DFT results

Compound, Space group, System, Theory, Remark, Substitution energy [eV]
rutile GeO2, No. 136, "Ta incorporated on the Ge sublattice (Ta_Ge), 1 in 8", DFT-LDA, doubtful: it includes the strain energy of another functional's geometry, -2.85